First-principles data

| Crystal | Functional | Remark | Hole barrier [eV] |
|---|---|---|---|
| CoV/a-ZrO₂ | r²SCAN with HSE06 band edges | a learned potential made the glass; doubtful | 3.797 |